ZrNb2WN4 in P3m1, (11-20) surface, 7.4 Å film
functional: BLYP
electronic density of states near the Fermi level (within about 0.2 eV): 0.507 states/eV per atom

orthorhombic Y₃Si(010) surface in Pnma, 9.0 Å slab
functional: r2SCAN
electronic density of states near the Fermi level (within about 0.2 eV): 1.089 states/eV per atom

Mg2AuZn3 in R-3m
functional: r2SCAN
electronic density of states near the Fermi level (within about 0.4 eV): 0.236 states/eV per atom

aluminium nitride
functional: AFQMC
atomization energy per atom: 5.857 eV/atom
expt.: cohesive energy 5.76 eV per atom (heats of formation)